tetragonal Ba3SnHf2O9 in P4/mmm, #123, at a pressure of 1.5 GPa; DFT (PBEsol); electron effective mass m* 0.44 m0
ZnAl2O4 spinel in Fd-3m; DFT (r2SCAN); electron effective mass m* 0.37 m0
trigonal Cs2MnF6 in P-3m1, #164, under biaxial strain of +2% in the (0001) plane, other dimensions fixed; DFT (LDA) (remark: doubtful); electron effective mass m* 7.53 m0
Zr4Fe2Pt2SbAs3 in C2, -4.5% biaxial strain in the (100) plane; DFT (PBEsol) (remark: doubtful); electron effective mass m* 0.61 m0
orthorhombic Y5Ga3N8 in C222, #21; DFT (PBEsol) (remark: doubtful); electron effective mass m* 0.35 m0
Na2SiMoN4 in I-4, on the lattice of Na2GeMoN4; DFT (PBEsol); electron effective mass m* 1.59 m0
C10H6Ga2F4N4 in C2/m, +1.5% uniaxial strain along [001]; rVV10; electron effective mass m* 2.29 m0
monoclinic AuYO2 in C2/m, #12, at the lattice parameters of AuBiO2; DFT (r2SCAN); electron effective mass m* 0.46 m0
SrPbBi4O8 in Cm, on the lattice of BaSrBi4O8; r2SCAN+D3(BJ); electron effective mass m* 0.50 m0
cubic Pb3ZnSe4 in P-43m, #215; mBJ; electron effective mass m* 0.36 m0
orthorhombic NaTaO3 in Cmcm, #63; DFT (r2SCAN) (remark: doubtful); electron effective mass m* 0.48 m0
Na2BeSnP2 in P3m1; DFT (LDA); electron effective mass m* 0.38 m0